Calculated properties

## Ru-Ir compound Ru10Ir17 (space group F-43m)
r²SCAN results
bulk modulus K: 362 GPa